DFT results

formula	space group	method	remark	energy of mixing from V3Ni and Mo3Ni in the Pm-3n structure [meV/atom]
V5MoNi2	P-4m2	OFR2	doubtful: it includes the strain energy of another functional's geometry	1.127
Ni$_{2}$Mo$_{5}$V	P$\bar{4}$m2	OFR2	doubtful: it includes the strain energy of another functional's geometry	2.983